Task: estimate the DFT (r2SCAN) result for AlSF in I$\bar{4}$m2, no. 119.
Answer: bulk modulus 104 GPa

Q: What does DFT (r2SCAN) give for PdSe$_{2}$ in C2/c, no. 15?
A: The bulk modulus is 54 GPa.

Q: What does DFT (r2SCAN) give for K$_{2}$CuAuS$_{4}$ in Amm2, no. 38?
A: The bulk modulus is 21 GPa.

Q: What does r²SCAN+rVV10 give for BaWO$_{3}$ in Pm$\bar{3}$m, no. 221?
A: The bulk modulus is 200 GPa.

Task: estimate the r²SCAN+rVV10 result for (SF3)(BF4) in R3.
Answer: bulk modulus 7 GPa

Q: What does DFT (r2SCAN) give for Cu$_{4}$Zn$_{5}$CoS$_{10}$ in R3m, no. 160?
A: The bulk modulus is 82 GPa.

Task: estimate the r²SCAN+rVV10 result for Y3P2Te in P-3m1.
Answer: bulk modulus 83 GPa

Q: What does DFT (r2SCAN) give for ordered Ga$_{0.5}$Al$_{0.5}$I$_{2}$ in P2$_{1}$2$_{1}$2$_{1}$, no. 19?
A: The bulk modulus is 5 GPa.

Task: estimate the r²SCAN+rVV10 result for Na$_{2}$SnS$_{3}$ in C2/m, no. 12.
Answer: bulk modulus 47 GPa

Task: estimate the r²SCAN+D4 result for PtBi$_{6}$Te$_{2}$ in P$\bar{3}$m1, no. 164.
Answer: bulk modulus 36 GPa

Task: estimate the DFT (r2SCAN) result for TiRu$_{2}$O$_{6}$ in P2$_{1}$2$_{1}$2, no. 18.
Answer: bulk modulus 238 GPa

Task: estimate the DFT (r2SCAN) result for Ca3YCu4O8 in I4/mmm.
Answer: bulk modulus 142 GPa